Simulation summary

| Formula | System | Functional | Remark | Effective electron correlation energy (U) [eV] |
|---|---|---|---|---|
| N occupying the oxygen site in amorphous 1:3:2 In-Ga-Zn oxide | O site, first coordination shell in the undefected structure: 3 Ga at 1.87, 1.87, 1.88 Å | r²SCAN | a learned potential made the glass; not checked against measurements, and a related check on crystals missed; a single hole may be bound too weakly; one site in one model | 0.98 |